First-principles data

| Crystal | Space group | System | Functional | Remark | Surface energy γ [J/m²] |
|---|---|---|---|---|---|
| HfZr2 | P6/mmm | (11-22) surface | r²SCAN | - | 1.91 |
| rhombohedral Sn₄TlSe₈(01-18) surface | R-3m, No. 166 | - | r2SCAN+rVV10 | - | 0.25 |
| Ni2P | P-62m | (21-31) surface, no spin | r²SCAN | - | 1.18 |
| orthorhombic Zr₂YN₃(010) surface | Immm, No. 71 | - | r²SCAN | - | 1.39 |
| tetragonal SnZnNa₂S₄(121) surface | I-4, No. 82 | - | r²SCAN | - | 0.49 |
| tetragonal Cs₄O(411) surface | I4₁/amd, No. 141 | - | r2SCAN+rVV10 | - | 0.08 |
| V3MoO6 | R32 | (10-17) surface | r²SCAN | - | 1.73 |
| orthorhombic Ga₂Pd₂Ca₃(110) surface | Pbcm, No. 57 | - | GGA-PBEsol | - | 0.94 |
| trigonal Hf₂CN₄(01-11) surface | P-3m1, No. 164 | - | r²SCAN | - | 1.04 |
| tetragonal Co₃Fe₂Mn(110) surface | P4/mmm, No. 123 | - | r²SCAN | - | 2.71 |
| AgCoO2 | P63/mmc | (20-21) surface, no spin | r2SCAN+U | may be polar | 1.43 |
| rhombohedral Al₆Ti₇(10-14) surface | R-3m, No. 166 | - | r²SCAN | - | 1.78 |
| orthorhombic SrLiAs(111) surface | Pnma, No. 62 | - | r2SCAN+rVV10 | - | 0.90 |
| rhombohedral Ca₂AsBr(10-17) surface | R-3m, No. 166 | - | r2SCAN+rVV10 | - | 0.57 |
| orthorhombic Ti₃SiO(010) surface | Cmcm, No. 63 | - | r²SCAN | - | 2.03 |
| K2SO3 | P-3m1 | (11-22) surface | r2SCAN+rVV10 | - | 0.47 |
| hexagonal In₁₂Au₇Ba₂(21-31) surface | P-6, No. 174 | - | r²SCAN | - | 0.56 |
| A15 GaNb₃(111) surface | - | - | r²SCAN | - | 2.05 |
| Sc3MgN | Pm-3m | (210) surface | r²SCAN | - | 1.63 |
| tetragonal In₂CuSe₄(101) surface | I-4, No. 82 | - | r2SCAN+rVV10 | - | 0.51 |
| hexagonal GaMgTm(11-20) surface | P-62m, No. 189 | - | r²SCAN | - | 1.30 |
| tetragonal In₂AuY(116) surface | I4/mmm, No. 139 | - | r²SCAN | - | 0.95 |
| orthorhombic WK₂Se₄(001) surface | Pnma, No. 62 | - | r2SCAN+rVV10 | - | 0.19 |
| L11 AgSbTe₂(01-12) surface | - | - | r²SCAN | - | 0.23 |